DFT results

With r2SCAN, we obtain for sigma-9 (221)[1$\bar{1}$0] symmetric tilt grain boundary in bcc Mo containing Bi (one solute per 0.89 nm² of boundary area) (remark: this method missed its lab check) an energy change on moving the solute from a substitutional site in bulk Mo to the most stable segregation site of -1.93 eV.